Calculated properties

* Cu$_{6}$In$_{2}$SnSb in #25: OFR2 (remark: doubtful: it includes the strain energy of another functional's geometry) formation enthalpy 0.1 eV per atom